When an interstitial molybdenum atom (Moᵢ) in TiSi₂ in Fddd is calculated with DFT (r2SCAN) (remark: not checked against measurements; it pushes an atom of Ti off its site), the Mo defect formation energy (reference: elemental bulk Mo) is 2.64 eV.

We ran DFT (r2SCAN) on Zn on Al's site in CuAl2 in I4/mcm (rich limits set by the pure elements or spontaneous vacancies, ignoring other compounds) (remark: not checked against measurements) and found that its defect formation energy of dissolved Zn, Cu-rich chemical potentials, bulk Zn reference is 0.12 eV and its defect formation energy of dissolved Zn, Al-rich chemical potentials, bulk Zn reference is 0.37 eV.

We ran PBEsol on r2SCAN geometries on an added Si atom in a-Ti₄₂C₁₇N₄₁ (largest interstitial voids as initial sites, relaxed, arithmetic mean over sites) (remark: not checked against measurements; a learned potential made the glass) and found that its solution energy with respect to elemental bulk Si is -0.22 eV.

We ran r2SCAN on r2SCAN+rVV10 geometries on one CO molecule in BPSG (Si₂₈B₆P₄O₇₅ model, Si:B:P = 14:3:2) (most favorable site in one cell, center to nearest glass atom 3.05 Å before insertion, shortest contact after insertion 2.91 Å for C–B) (remark: not checked against measurements; the glass is a bond-switching model) and found that its incorporation energy E_inc (free-gas reference, negative means bound) is -0.07 eV.